First-principles data

With r²SCAN + spin-orbit coupling, we obtain for spinel Sc2MgSe4 [Fd-3m] a undoped Seebeck coefficient with scattering by density of states (900 K) of -414 μV/K.
Calculations on hexagonal ordered Ga0.5Al0.5Te [P-6m2] with HSE06 + spin-orbit coupling yield a undoped Seebeck coefficient with scattering by density of states (600 K) of 594 μV/K and a undoped Seebeck coefficient with scattering by density of states (900 K) of 375 μV/K.
With HSE06 + spin-orbit coupling, we obtain for tetragonal Ca4SbAsO [I4mm] a undoped Seebeck coefficient with scattering by density of states (900 K) of -600 μV/K.
With HSE06 + spin-orbit coupling, we obtain for monoclinic RhSbP [P2_1/c] a undoped Seebeck coefficient with scattering by density of states (600 K) of 440 μV/K and a undoped Seebeck coefficient with scattering by density of states (900 K) of 304 μV/K.
Calculations on GeSeS [Pmm2] with r²SCAN + spin-orbit coupling (remark: The undoped crystal's own electrons and holes change the coefficient by 10 μV/K or more up to 10¹⁸ per cm³ at 300 K, up to 10¹⁹ at 600 K and up to 10²⁰ at 900 K, and the second set's often at heavier doping and lower temperature too. Those values, of which some even have their sign reversed, hang on the gap, and on giving electrons and holes the same relaxation time. r2SCAN usually makes a gap too narrow. HSE06 gives these bands a gap of 0.92 eV) yield a undoped Seebeck coefficient with scattering by density of states (300 K) of -510 μV/K, a undoped Seebeck coefficient with scattering by density of states (600 K) of -259 μV/K and a undoped Seebeck coefficient with scattering by density of states (900 K) of -176 μV/K.
Calculations on triclinic Mo2CuBiO8 [P1] with HSE06 + spin-orbit coupling yield a undoped Seebeck coefficient with scattering by density of states (900 K) of -581 μV/K.
Calculations on Ag5(PO4)Te [P4/nmm] with r²SCAN + spin-orbit coupling (remark: The undoped crystal's own electrons and holes change the coefficient by 10 μV/K or more up to 10¹⁹ per cm³ at 900 K, and the second set's often at heavier doping and lower temperature too. Those values hang on the gap, and on giving electrons and holes the same relaxation time. r2SCAN usually makes a gap too narrow. HSE06 gives these bands a gap of 1.37 eV) yield a undoped Seebeck coefficient with scattering by density of states (600 K) of -571 μV/K and a undoped Seebeck coefficient with scattering by density of states (900 K) of -386 μV/K.
With r²SCAN + spin-orbit coupling, we obtain for tetragonal Al2BiS4 [P4/nnc] a undoped Seebeck coefficient with scattering by density of states (900 K) of 347 μV/K.